Computed values

Pt<sub>5</sub>Ag<sub>4</sub> (I4/mmm, no. 139) by PBEsol → atomic volume 16 Å³/atom
ordered BeSn<sub>0.5</sub>Si<sub>0.5</sub>Sb<sub>2</sub> (I-4, no. 82) by PET-MAD-S 1.6 (machine-learned potential) → atomic volume 26 Å³/atom
V<sub>2</sub>WTaS<sub>8</sub> (P-6m2, no. 187), neutral S antisite on the vanadium site, 36-atom cell by rVV10 → electronic DOS in a window of about ±0.4 eV centered on the Fermi energy 0.400 states/eV per atom, spin polarization near E<sub>F</sub> -5.79 %, M<sub>tot</sub> per cell 4.352 μB, highest spin moment of any atom 0.820 μB
FeNi<sub>3</sub> (P6<sub>3</sub>/mmc, no. 194) by PBEsol+DMFT → maximum long-time d-shell magnetic moment in the paramagnetic phase 2.473 μB, max. instantaneous d moment 2.718 μB
Zn<sub>3</sub>HgMg<sub>2</sub>Te<sub>6</sub> (P3m1, no. 156), neutral Zn antisite on the Mg site (site 2 of 2), 36-atom cell, from the pure elements by r2SCAN+rVV10 → energy of formation 1.0 eV
FeNi6 (I4/mmm) by EAM (force field) → Hill-averaged shear modulus G<sub>H</sub> 105.8 GPa, polycrystalline Young's modulus (Hill) 272.2 GPa, c<sub>11</sub> 368.0 GPa, c<sub>12</sub> 77.36 GPa, c<sub>13</sub> 182.3 GPa, c<sub>33</sub> 291.3 GPa
V2Pd9Al (P4/mmm), W substituting for V, 1 in 8 by BEEF-vdW (remark: doubtful: it includes the strain energy of another functional's geometry) → substitution energy E<sub>sub</sub> 0.8 eV
hR24-tungsten triboride by LAK → electronic DOS in a window of about ±0.4 eV centered on the Fermi energy 0.090 states/eV per atom
ZnMg<sub>5</sub> (R32, no. 155), (10-10) face, 9.2 Å film by r2SCAN → calculated band gap E<sub>g</sub> 0.0 eV
Ta<sub>4</sub>BaLi<sub>3</sub>O<sub>12</sub> (Im-3, no. 204), neutral Li vacancy, 40-atom cell by PBEsol (remark: doubtful: the average over energy may be far from the value at the Fermi level itself, and can even change the other way) → electronic DOS in a window of about ±0.4 eV centered on the Fermi energy 0.105 states/eV per atom
VZnSc<sub>2</sub>O<sub>6</sub> (P1, no. 1), N replacing O (site 3 of 6), 1 in 18 by PBEsol → M<sub>tot</sub> per cell 2 μB, highest spin moment of any atom 0.767 μB
Ni<sub>6</sub>Nb<sub>2</sub>Ta<sub>5</sub>, (10-11) surface slab, about 8 Å thick (on the ordered crystal's own axes) by HSE06 → WF 4.3 eV
Ti10Si7 (P-31m), As substituting for Si (12-fold site), 1 in 14 by PBEsol → electronic DOS in a window of about ±0.4 eV centered on the Fermi energy 0.692 states/eV per atom
CdCa<sub>2</sub>AsSb (Cmc2<sub>1</sub>, no. 36), (100) face, 4.4 Å film by HSE06 → surface energy per unit area 0.7 J m⁻²
scandium sesquitelluride (C2/m, no. 12) by MS1 (remark: doubtful: it includes the strain energy of another functional's geometry) → E<sub>form</sub> -1.3 eV/atom
HfGeSe<sub>4</sub> (I4<sub>1</sub>/a, no. 88) by HSE06 (remark: doubtful: it includes the strain energy of another functional's geometry) → E<sub>form</sub> -0.7 eV/atom
Ru<sub>3</sub>V (P6<sub>3</sub>/mmc, no. 194), (0001) face, 4.2 Å film by HISS → electronic DOS in a window of about ±0.2 eV centered on the Fermi energy 0.889 states/eV per atom
Ba2Au4ZnGe3 (P-4m2), neutral Au vacancy (site 1 of 3), 30-atom cell by BEEF-vdW → electronic DOS in a window of about ±0.4 eV centered on the Fermi energy 0.455 states/eV per atom
germanium disulphide (Pc, no. 7) by HSE06 → calculated largest gap near E<sub>F</sub> 3.639 eV, calculated energy separation between the highest filled and lowest empty states 3.639 eV; vs experimental value: GeS2 (amorphous): optical gap = 3.2 eV (298 K, approximate)
Cu<sub>4</sub>Ni<sub>3</sub> (C2/m, no. 12), (100) face, 10.8 Å film by r2SCAN+rVV10 → surface energy per unit area 2.5 J m⁻²
Al<sub>4</sub>RuMo (Cmmm, no. 65), (010) face, 12.7 Å film by LDA (VWN) (remark: doubtful: it includes the strain energy of another functional's geometry) → surface energy per unit area 1.2 J m⁻²
Al<sub>3</sub>PtTi<sub>2</sub> (P6<sub>3</sub>/mmc, no. 194) by MACE-MPA-0 (machine-learned potential) → c<sub>44</sub> 66.97 GPa, polycrystalline Poisson's ratio ν (Hill average) 0.269, polycrystalline P-wave velocity 5.739 km s⁻¹, polycrystalline transverse sound velocity 3.226 km s⁻¹, Debye temperature derived from elastic moduli 425.0 K
AlGa<sub>3</sub>In<sub>3</sub>As<sub>7</sub> (Cm, no. 8), Fe replacing Ga (site 2 of 3), 1 in 9 by PBEsol → substitution energy E<sub>sub</sub> 1.9 eV
InAu<sub>4</sub>Pd (C2/m, no. 12) by PET-MAD-S 1.6 (machine-learned potential) → frequency of the lowest Γ-point optical mode (negative values denote imaginary frequencies) 59.19 cm⁻¹
Ag<sub>4</sub>Pt (R-3m, no. 166), Au replacing Ag (next to 12 Ag), 1 in 28 by r2SCAN → unit cell dimension a 2.848 Å, unit-cell edge length c 35.61 Å, average distance from the impurity site to the 12 nearest atoms 2.883 Å, relative change in mean atomic volume 0.075 %
IrSrBN (P4/nmm, no. 129), (100) face, 5.6 Å film by rMS-RPBEl → electronic DOS in a window of about ±0.2 eV centered on the Fermi energy 0.377 states/eV per atom
Mg2MnI3Br3 (P1) by rVV10 → Hill-averaged shear modulus G<sub>H</sub> 9.97 GPa, polycrystalline Young's modulus (Hill) 25.72 GPa, highest Γ-point phonon frequency of the simulation cell 245.5 cm⁻¹, highest spin moment of any atom 4.491 μB, mixing energy relative to Mg<sub>2</sub>MnI<sub>6</sub> and Mg<sub>2</sub>MnBr<sub>6</sub> in the P-31m structure 10.57 meV per atom, polycrystalline Poisson's ratio ν (Hill average) 0.289
Sc<sub>5</sub>Sb<sub>4</sub>S (I4/mmm, no. 139) by PBEsol → bulk modulus 75 GPa
AsNbO<sub>4</sub> (P-1, no. 2), nanosheet, 1 layer by rVV10 → energy of cleavage 0.3 J m⁻²
barium zinc oxysulfide (Pca2<sub>1</sub>, no. 29), (100) face, 12.5 Å film by r2SCAN → ionization energy 4.4 eV
Ag<sub>3</sub>ScAsPO<sub>8</sub> (Cm, no. 8) by WC → calculated band gap E<sub>g</sub> 1.3 eV
Al<sub>2</sub>Fe<sub>5</sub>MnNb<sub>4</sub> (Amm2, no. 38) by r2SCAN → atomic volume 14 Å³/atom